When Hf3TiTa4Si4 in Amm2 is calculated with DFT (r2SCAN), the density of states within about 0.4 eV of the Fermi energy is 0.459 states/eV per atom and the ΔE$_{mix}$ vs. I4/mmm TiTaSi and I4/mmm HfTaSi is 8.297 meV atom⁻¹.
We ran DFT (r2SCAN) on a silver-on-platinum substitution (4-fold site) in Y$_2$Pt$_3$PdGe$_4$ in C222, #21 (site fraction 1/9) and found that its substitution energy is 1.4 eV.